{"compound": "amorphous InGaZnO4 of low density (5.24 g/cm³)", "system": "In atom (bonded to 5 O; to 4 O without the defect; 2.75 Å from the defect) at interstitial H (charge -1; as a hydroxyl; nearest metals Zn at 2.7 Å, In at 2.8 Å, Ga at 2.8 Å, In at 3.0 Å and Zn at 3.1 Å)", "method": "r2SCAN", "remark": "not checked against measurements; a learned potential made the glass; metals trap two of the electrons, and in HSE06 such forms are almost never as stable as charge +1; includes a lasting rearrangement of the glass; without the cell's charged background, about 0.2 eV higher per unit of positive charge; with the core hole its sign may differ", "initial-state In 1s binding-energy shift (relative to its element's mean in the defect-free film) [eV]": 0.02, "initial-state In 1s binding-energy shift (relative to the same atom without the defect) [eV]": -0.43}